orthorhombic Si3GeSn2 (Imm2, No. 44), (001) in-plane biaxial strain of +1.5% by PET-OMAD-S (machine-learned potential) → E_strained − E_unstrained 3.114 meV atom⁻¹, mean in-plane stress σ_∥ (positive = tensile) 1.312 GPa
rhombohedral CdCu3SnSiO8 (R3m, No. 160), (0001) in-plane biaxial strain of -3% by PBE → largest on-site spin moment 0.587 Bohr magnetons
rhombohedral ordered Cd0.5Zn0.5O (R3m, No. 160) by PET-OMat-S (machine-learned potential) → volume 15 Å3/atom
orthorhombic Cs2Ni3P2I2 (Fmm2, No. 42), at p = 0.5 GPa by LDA (remark: doubtful) → electron effective mass m* 0.73 m₀